First-principles data

- beta-silver(I) telluride (P21/c): HSE06 density 8.13 g/cm³; vs lab value: density 8.402 g/cm³ (hessite, calculated from X-ray cell)